Calculations on monoclinic Ag2TaNbO6 [No. 5] with MACE-MPA-0 (machine-learned potential) yield an enthalpy of formation of -2.1 eV per atom.